Simulation summary

niobium at the coincidence interface joining Cu(111) to bcc Ta(110), areal solute density 1/0.78 nm⁻², commensurate 14:10 surface cells, θ = 10.2°, ε(Ta) = 3.1%, -2.7% / DFT (r2SCAN) (remark: this method missed its lab check; an idealized interface, with no sites tried inside the Ta; the conductor would break within itself first) / Δ(2γ_int) per solute atom in the Rice-Wang model, solute on the Cu fracture surface (negative = embrittling) 0.61 eV / change in work of separation per unit area (solute on the Cu fracture surface) 0.13 J m-2
C replacing Si at the coincidence heterointerface of the tetragonal polymorph of MoSi₂, (110) face, and the N-terminated (111) face of TiN, 1 solute per 0.71 nm², 4:9 surface unit cell match, twist angle 0.1°, TiN strain 0.9% and 0.6% / RPBE (remark: the same calculation in r2SCAN missed its lab check; an idealized interface, with no sites tried inside the TiN; the fracture surfaces are metastable) / Rice-Wang strengthening energy per solute atom (positive = strengthening, negative = embrittling), solute remaining on the MoSi₂ surface -0.52 eV
F segregant at the N-terminated Ir(111)/WC-type TaN(0001) coincidence interface, 1 solute per 1.02 nm², 16:13 surface unit cell match, twist angle 13.9°, TaN strain 2.7% and 2.7% / RPBE (remark: the same calculation in r2SCAN missed its lab check; an idealized interface, with no sites tried inside the TaN; the fracture surfaces are metastable) / Δ(2γ_int) per solute atom in the Rice-Wang model, solute on the Ir fracture surface (negative = embrittling) -0.98 eV
interstitial H at the coincidence interface of NiAl(110) with N-terminated wurtzite AlN(000-1), one solute atom per 0.93 nm², matched at 8:11 surface cells, rotated by 12.4°, AlN strained by 3.7% and -2.7% / DFT-PBEsol (remark: the same calculation in r2SCAN missed its lab check; an idealized interface, with no sites tried inside the AlN; the conductor would break within itself first) / Rice-Wang strengthening energy per solute atom (positive = strengthening, negative = embrittling), solute remaining on the NiAl surface -0.34 eV
B at the Σ5 (001) twist boundary in face-centred cubic Cu, Γ = 1/0.64 atoms/nm² / DFT-PBEsol (remark: only its sign in r2SCAN was checked against measurements) / ΔW_sep per solute atom (Rice-Wang), solute at the most stable site of either fracture surface, negative for embrittlement 0.75 eV
W at the coherent interface of Ir(111) with Ru(0001), one solute atom per 0.77 nm², matched at 1:1 surface cells, rotated by 0°, Ru strained by 0.5% and 0.5% / RPBE (remark: the same calculation in r2SCAN missed its lab check; an idealized interface, with no sites tried inside the Ru; the conductor would break within itself first) / Δ(2γ_int) per solute atom in the Rice-Wang model, solute on the Ru fracture surface (negative = embrittling) 2.57 eV
titanium at the coincidence interface joining Ir(111) to bcc Ta(110), areal solute density 1/0.77 nm⁻², commensurate 6:5 surface cells, θ = 19.5°, ε(Ta) = 0.8%, -1.3% / DFT (r2SCAN) (remark: this method missed its lab check; an idealized interface, with no sites tried inside the Ta; the conductor would break within itself first) / Δ(2γ_int) per solute atom in the Rice-Wang model, solute on the Ta fracture surface (negative = embrittling) 3.17 eV / change in work of separation per unit area (solute on the Ta fracture surface) 0.66 J m-2
Pd on the Cu sublattice at the Σ5 (310)[001] symmetric tilt GB of θ-phase CuAl₂, Γ = 1/0.91 atoms/nm² / DFT (r2SCAN) (remark: not checked against measurements) / ΔW_sep per solute atom (Rice-Wang), solute at the most stable site of either fracture surface, negative for embrittlement 0.10 eV / change in work of separation per area, solute in the most favourable surface site on either side of the fracture 0.02 J m-2 / surface segregation energy from a substitutional site in bulk CuAl₂, solute at its most stable site on either fracture surface (negative if bound) 0.04 eV